DFT results

At the rev-vdW-DF2 level, an ordered monolayer of the amine C6H7N (R-NH2 → RNH2*, R = phenyl) on pristine m-HfO2(-111) (coverage 2.29 molecules nm⁻², 1 per surface cell) (remark: this kind of calculation missed its lab check; such tilts were far too large) shows a tilt of the tails from the surface normal of 64 degrees.
According to rev-vdW-DF2, an ordered monolayer of the amine C4H11N (R-NH2 → RNH2*, R = butyl) on clean tungsten (110) surface (coverage 3.54 molecules nm⁻², 1 per surface cell) (remark: this kind of calculation missed its lab check; such tilts were far too large) has a tilt of the tails from the surface normal of 59 degrees.
According to rev-vdW-DF2, an ordered monolayer of the phosphonic acid C18H39O3P (R-PO(OH)2 → RPO3H* + ½ H2, R = octadecyl) on clean molybdenum (110) surface (coverage 4.77 molecules nm⁻², 1 per surface cell) (remark: this kind of calculation missed its lab check; such tilts were far too large) has a tilt of the tails from the surface normal of 33 degrees.
At the rev-vdW-DF2 level, an ordered monolayer of the alcohol C4H10O (R-OH → RO* + ½ H2, R = butyl) on clean cobalt (0001) surface (coverage 4.76 molecules nm⁻², 1 per surface cell) (remark: this kind of calculation missed its lab check; such tilts were far too large) shows a tilt of the tails from the surface normal of 43 degrees.